Relaxed structures from a DFT study of atomic I adsorbed on Ni-terminated δ-Ni2Si(100) (axes b < a < c) precovered with 5.7 Cl per nm²

They can include metastable forms and reference structures, such as a clean host or a free molecule. Learned potentials proposed many of the starting structures, and made any amorphous part.

A slab (Cl6INi48Si24), relaxed in rev-vdW-DF2 with the first 32 atoms held:
79
Lattice="10.2355 0 0 -0.551 10.2207 0 0 0 22.5" pbc="T T F"
Ni 0.311 1.679 6
Ni 7.85 4.234 6
Ni 5.154 6.789 6
Ni 2.457 9.344 6
Ni 4.737 0.949 6.646
Ni 2.041 3.504 6.646
Ni 9.58 6.059 6.646
Ni 6.883 8.614 6.646
Si 9.008 0.055 6.872
Si 6.311 2.61 6.872
Si 3.615 5.165 6.872
Si 0.918 7.72 6.872
Si 2.542 1.332 7.232
Si -0.155 3.887 7.232
Si 7.384 6.443 7.232
Si 4.687 8.998 7.232
Ni 8.507 2.226 7.459
Ni 5.81 4.782 7.459
Ni 3.114 7.337 7.459
Ni 0.417 9.892 7.459
Ni 6.777 0.401 8.104
Ni 4.081 2.956 8.104
Ni 1.384 5.511 8.104
Ni 8.923 8.067 8.104
Ni 0.762 2.154 8.508
Ni 8.3 4.709 8.508
Ni 5.604 7.264 8.508
Ni 2.907 9.819 8.508
Ni 9.268 0.329 9.154
Ni 6.571 2.884 9.154
Ni 3.874 5.439 9.154
Ni 1.178 7.994 9.154
Si 4.989 1.211 9.301
Si 2.288 3.766 9.304
Si 9.828 6.321 9.303
Si 7.131 8.88 9.301
Si 8.752 2.485 9.773
Si 6.043 5.038 9.785
Si 3.366 7.603 9.767
Si 0.661 10.138 9.784
Ni 2.783 1.587 9.9
Ni 0.086 4.142 9.93
Ni 7.626 6.698 9.899
Ni 4.934 9.258 9.921
Ni 7.207 0.855 10.546
Ni 1.817 5.968 10.52
Ni 4.509 3.397 10.563
Ni 9.339 8.518 10.563
Ni 0.372 1.71 11.022
Ni 7.878 4.297 11.022
Ni 5.168 6.813 11.08
Ni 2.48 9.36 11.08
Ni 4.687 0.933 11.536
Ni 6.871 8.564 11.536
Ni 2.038 3.466 11.558
Ni 9.543 6.054 11.558
Si 8.948 0.008 11.961
Si 6.268 2.547 11.96
Si 3.562 5.129 11.958
Si 0.885 7.666 11.957
Ni 8.482 2.201 12.243
Si 2.498 1.299 12.274
Si -0.122 3.922 12.307
Si 7.354 6.397 12.274
Si 4.656 8.964 12.273
Ni 5.776 4.74 12.353
Ni 3.096 7.318 12.395
Ni 0.377 9.856 12.354
Ni 6.773 0.397 12.892
Ni 1.405 5.533 12.912
Ni 4.104 2.982 13.025
Ni 8.948 8.09 13.024
Cl 9.311 3.084 14.212
Cl 2.876 1.695 14.44
Cl 7.729 6.794 14.44
Cl 5.448 4.122 14.504
Cl -0.22 9.491 14.505
Cl 5.17 9.507 14.475
I 2.487 6.674 14.841

A slab (Cl6INi48Si24), relaxed in rev-vdW-DF2 with the first 32 atoms held:
79
Lattice="10.2355 0 0 -0.551 10.2207 0 0 0 22.5" pbc="T T F"
Ni 0.311 1.679 6
Ni 7.85 4.234 6
Ni 5.154 6.789 6
Ni 2.457 9.344 6
Ni 4.737 0.949 6.646
Ni 2.041 3.504 6.646
Ni 9.58 6.059 6.646
Ni 6.883 8.614 6.646
Si 9.008 0.055 6.872
Si 6.311 2.61 6.872
Si 3.615 5.165 6.872
Si 0.918 7.72 6.872
Si 2.542 1.332 7.232
Si -0.155 3.887 7.232
Si 7.384 6.443 7.232
Si 4.687 8.998 7.232
Ni 8.507 2.226 7.459
Ni 5.81 4.782 7.459
Ni 3.114 7.337 7.459
Ni 0.417 9.892 7.459
Ni 6.777 0.401 8.104
Ni 4.081 2.956 8.104
Ni 1.384 5.511 8.104
Ni 8.923 8.067 8.104
Ni 0.762 2.154 8.508
Ni 8.3 4.709 8.508
Ni 5.604 7.264 8.508
Ni 2.907 9.819 8.508
Ni 9.268 0.329 9.154
Ni 6.571 2.884 9.154
Ni 3.874 5.439 9.154
Ni 1.178 7.994 9.154
Si 4.986 1.211 9.287
Si 2.292 3.764 9.292
Si 9.826 6.324 9.291
Si 7.131 8.877 9.287
Si 8.758 2.492 9.77
Si 6.046 5.046 9.778
Si 3.364 7.601 9.766
Si 0.668 10.142 9.778
Ni 2.788 1.584 9.905
Ni 0.092 4.148 9.901
Ni 7.623 6.702 9.905
Ni 4.934 9.258 9.913
Ni 1.813 5.964 10.513
Ni 7.215 0.864 10.559
Ni 4.504 3.407 10.554
Ni 9.35 8.514 10.554
Ni 0.325 1.687 11.051
Ni 7.859 4.248 11.051
Ni 5.17 6.825 11.087
Ni 2.493 9.361 11.085
Ni 4.734 0.926 11.53
Ni 2.033 3.439 11.531
Ni 9.518 6.048 11.53
Ni 6.862 8.608 11.53
Si 8.973 0.028 11.908
Si 6.288 2.572 11.907
Si 0.872 7.644 11.95
Si 3.541 5.113 11.951
Si -0.16 3.879 12.218
Si 2.522 1.273 12.264
Si 7.329 6.417 12.264
Si 4.658 8.965 12.279
Ni 8.506 2.225 12.434
Ni 5.761 4.746 12.358
Ni 3.073 7.292 12.38
Ni 0.385 9.839 12.358
Ni 1.35 5.475 12.889
Ni 6.827 0.45 13.011
Ni 4.111 2.966 13.004
Ni 8.934 8.095 13.003
Cl 2.895 1.674 14.427
Cl 7.719 6.804 14.427
Cl 5.071 9.395 14.44
Cl 8.022 1.714 14.539
Cl 5.359 4.182 14.498
Cl -0.158 9.407 14.499
I 2.437 6.622 14.817

A slab (Cl6INi48Si24), relaxed in rev-vdW-DF2 with the first 32 atoms held:
79
Lattice="10.2355 0 0 -0.551 10.2207 0 0 0 22.5" pbc="T T F"
Ni 0.311 1.679 6
Ni 7.85 4.234 6
Ni 5.154 6.789 6
Ni 2.457 9.344 6
Ni 4.737 0.949 6.646
Ni 2.041 3.504 6.646
Ni 9.58 6.059 6.646
Ni 6.883 8.614 6.646
Si 9.008 0.055 6.872
Si 6.311 2.61 6.872
Si 3.615 5.165 6.872
Si 0.918 7.72 6.872
Si 2.542 1.332 7.232
Si -0.155 3.887 7.232
Si 7.384 6.443 7.232
Si 4.687 8.998 7.232
Ni 8.507 2.226 7.459
Ni 5.81 4.782 7.459
Ni 3.114 7.337 7.459
Ni 0.417 9.892 7.459
Ni 6.777 0.401 8.104
Ni 4.081 2.956 8.104
Ni 1.384 5.511 8.104
Ni 8.923 8.067 8.104
Ni 0.762 2.154 8.508
Ni 8.3 4.709 8.508
Ni 5.604 7.264 8.508
Ni 2.907 9.819 8.508
Ni 9.268 0.329 9.154
Ni 6.571 2.884 9.154
Ni 3.874 5.439 9.154
Ni 1.178 7.994 9.154
Si 4.984 1.212 9.293
Si 2.289 3.771 9.3
Si 9.833 6.321 9.3
Si 7.133 8.874 9.293
Si 8.759 2.493 9.759
Si 6.058 5.03 9.784
Si 3.36 7.597 9.777
Si 0.652 10.152 9.784
Ni 2.784 1.589 9.9
Ni 0.095 4.15 9.917
Ni 7.628 6.698 9.9
Ni 4.931 9.255 9.91
Ni 7.205 0.853 10.53
Ni 4.49 3.416 10.56
Ni 1.821 5.972 10.554
Ni 9.36 8.501 10.56
Ni 5.209 6.818 11.026
Ni 2.483 9.402 11.027
Ni 0.318 1.713 11.084
Ni 7.884 4.242 11.083
Ni 4.703 0.949 11.546
Ni 2.032 3.462 11.537
Ni 9.538 6.048 11.537
Ni 6.885 8.58 11.547
Si 8.967 0.016 11.912
Si 6.275 2.567 11.912
Si 3.557 5.129 11.976
Si 0.885 7.66 11.976
Si 2.51 1.292 12.271
Si -0.19 3.849 12.262
Si 7.346 6.409 12.271
Ni 3.102 7.324 12.295
Si 4.713 9.024 12.261
Ni 8.475 2.192 12.419
Ni 5.775 4.747 12.353
Ni 0.384 9.855 12.354
Ni 6.789 0.413 12.944
Ni 1.384 5.511 12.91
Ni 4.11 2.986 13.022
Ni 8.952 8.097 13.022
Cl 2.88 1.702 14.436
Cl 7.736 6.799 14.436
Cl 7.851 1.535 14.524
Cl 5.267 4.299 14.509
Cl 0.293 4.358 14.453
Cl -0.038 9.323 14.509
I 3.838 8.103 14.625

A slab (Cl6INi48Si24), relaxed in rev-vdW-DF2 with the first 32 atoms held:
79
Lattice="10.2355 0 0 -0.551 10.2207 0 0 0 22.5" pbc="T T F"
Ni 0.311 1.679 6
Ni 7.85 4.234 6
Ni 5.154 6.789 6
Ni 2.457 9.344 6
Ni 4.737 0.949 6.646
Ni 2.041 3.504 6.646
Ni 9.58 6.059 6.646
Ni 6.883 8.614 6.646
Si 9.008 0.055 6.872
Si 6.311 2.61 6.872
Si 3.615 5.165 6.872
Si 0.918 7.72 6.872
Si 2.542 1.332 7.232
Si -0.155 3.887 7.232
Si 7.384 6.443 7.232
Si 4.687 8.998 7.232
Ni 8.507 2.226 7.459
Ni 5.81 4.782 7.459
Ni 3.114 7.337 7.459
Ni 0.417 9.892 7.459
Ni 6.777 0.401 8.104
Ni 4.081 2.956 8.104
Ni 1.384 5.511 8.104
Ni 8.923 8.067 8.104
Ni 0.762 2.154 8.508
Ni 8.3 4.709 8.508
Ni 5.604 7.264 8.508
Ni 2.907 9.819 8.508
Ni 9.268 0.329 9.154
Ni 6.571 2.884 9.154
Ni 3.874 5.439 9.154
Ni 1.178 7.994 9.154
Si 4.982 1.214 9.287
Si 2.29 3.769 9.293
Si 9.831 6.322 9.293
Si 7.134 8.873 9.287
Si 8.76 2.493 9.76
Si 6.061 5.034 9.778
Si 3.362 7.599 9.774
Si 0.656 10.156 9.778
Ni 2.782 1.592 9.906
Ni 0.097 4.152 9.911
Ni 7.631 6.696 9.905
Ni 4.932 9.256 9.893
Ni 7.202 0.85 10.512
Ni 4.493 3.42 10.556
Ni 1.826 5.978 10.573
Ni 9.364 8.503 10.555
Ni 0.326 1.722 11.083
Ni 7.893 4.25 11.083
Ni 5.17 6.795 11.055
Ni 2.462 9.361 11.055
Ni 4.683 0.936 11.527
Ni 2.024 3.499 11.539
Ni 9.576 6.042 11.538
Ni 6.873 8.559 11.527
Si 8.952 0.003 11.889
Si 6.262 2.551 11.89
Si 3.569 5.143 11.971
Si 0.898 7.673 11.97
Si 4.689 8.999 12.211
Si 2.491 1.307 12.264
Si -0.192 3.848 12.261
Si 7.361 6.39 12.264
Ni 8.454 2.171 12.386
Ni 5.78 4.733 12.359
Ni 3.12 7.344 12.427
Ni 0.37 9.859 12.359
Ni 6.756 0.379 12.907
Ni 4.102 2.977 13.006
Ni 1.422 5.552 13.036
Ni 8.942 8.089 13.005
Cl 2.878 1.694 14.43
Cl 0.178 4.239 14.423
Cl 7.727 6.798 14.43
Cl 7.823 1.498 14.49
Cl 5.361 4.182 14.499
Cl -0.151 9.404 14.5
I 2.726 6.917 14.866

A slab (Cl6INi48Si24), relaxed in rev-vdW-DF2 with the first 32 atoms held:
79
Lattice="10.2355 0 0 -0.551 10.2207 0 0 0 22.5" pbc="T T F"
Ni 0.311 1.679 6
Ni 7.85 4.234 6
Ni 5.154 6.789 6
Ni 2.457 9.344 6
Ni 4.737 0.949 6.646
Ni 2.041 3.504 6.646
Ni 9.58 6.059 6.646
Ni 6.883 8.614 6.646
Si 9.008 0.055 6.872
Si 6.311 2.61 6.872
Si 3.615 5.165 6.872
Si 0.918 7.72 6.872
Si 2.542 1.332 7.232
Si -0.155 3.887 7.232
Si 7.384 6.443 7.232
Si 4.687 8.998 7.232
Ni 8.507 2.226 7.459
Ni 5.81 4.782 7.459
Ni 3.114 7.337 7.459
Ni 0.417 9.892 7.459
Ni 6.777 0.401 8.104
Ni 4.081 2.956 8.104
Ni 1.384 5.511 8.104
Ni 8.923 8.067 8.104
Ni 0.762 2.154 8.508
Ni 8.3 4.709 8.508
Ni 5.604 7.264 8.508
Ni 2.907 9.819 8.508
Ni 9.268 0.329 9.154
Ni 6.571 2.884 9.154
Ni 3.874 5.439 9.154
Ni 1.178 7.994 9.154
Si 4.997 1.212 9.316
Si 2.29 3.776 9.311
Si 9.83 6.326 9.332
Si 7.136 8.882 9.372
Si 8.736 2.473 9.77
Si 6.039 5.027 9.773
Si 3.356 7.582 9.768
Si 0.651 10.143 9.765
Ni 2.787 1.592 9.887
Ni 0.086 4.141 9.912
Ni 7.622 6.694 9.927
Ni 4.931 9.255 9.931
Ni 7.232 0.823 10.606
Ni 4.491 3.398 10.598
Ni 1.8 5.972 10.588
Ni 9.315 8.503 10.581
Ni 0.359 1.764 11.021
Ni 7.922 4.319 10.995
Ni 5.244 6.872 10.999
Ni 2.543 9.405 11.018
Ni 4.733 0.945 11.566
Ni 2.021 3.507 11.561
Ni 9.581 6.05 11.599
Ni 6.885 8.604 11.668
Si 6.282 2.585 11.932
Si 3.577 5.124 11.972
Si 0.909 7.712 11.957
Si 8.991 0.024 12.06
Si 2.519 1.32 12.178
Ni 5.767 4.74 12.244
Ni 3.098 7.294 12.239
Ni 0.418 9.895 12.173
Ni 8.467 2.205 12.252
Si -0.164 3.897 12.265
Si 7.406 6.44 12.287
Si 4.697 9.001 12.287
Ni 6.717 0.437 13.081
Ni 3.988 2.884 13.071
Ni 1.383 5.481 13.061
Ni 8.995 8.053 13.063
Cl 9.32 3.091 14.208
Cl 6.616 5.587 14.197
Cl 3.869 8.193 14.209
Cl 5.339 1.666 14.507
Cl 2.699 4.197 14.506
Cl 0.087 6.761 14.507
I 7.595 9.355 14.82
